We ran r2SCAN meta-GGA on hexagonal La2ScMg6 [P6/mmm, no. 191] and found that its K0 is 38 GPa.
We ran r2SCAN+rVV10 on tetragonal BaAu2S2 [I41/amd, no. 141] and found that its K0 is 42 GPa.
When hexagonal GdInO3 is calculated with r2SCAN meta-GGA, the K0 is 154 GPa.
We ran r2SCAN+rVV10 on monoclinic LiTlHPO3 [C2, no. 5] and found that its K0 is 30 GPa.
When hexagonal Y3Pd2In4 [P-6, no. 174] is calculated with r2SCAN meta-GGA, the K0 is 84 GPa.
When tetragonal Sr4CaAg [P4/mmm, no. 123] is calculated with r2SCAN meta-GGA, the K0 is 16 GPa.
We ran r2SCAN meta-GGA on Pt3Si [P21/m] and found that its K0 is 212 GPa.
When Sc2Ru3Sn [Cmmm] is calculated with r2SCAN meta-GGA, the K0 is 170 GPa.
We ran r2SCAN meta-GGA on Pd8Pt2Zn [C2/m] and found that its K0 is 195 GPa.
When tetragonal YRh5SnP2 [P4/mmm, no. 123] is calculated with r2SCAN meta-GGA, the K0 is 184 GPa.
When MgIrGa4 [Pmma] is calculated with r2SCAN meta-GGA, the K0 is 97 GPa.
When cubic Y3Ga5O12 [Ia-3d, no. 230] is calculated with r2SCAN meta-GGA, the K0 is 176 GPa. In the lab, Y3Ga5O12 (Ia-3d) shows a bulk modulus of 175 GPa (garnet, single crystal, from measured elastic constants, Brillouin scattering).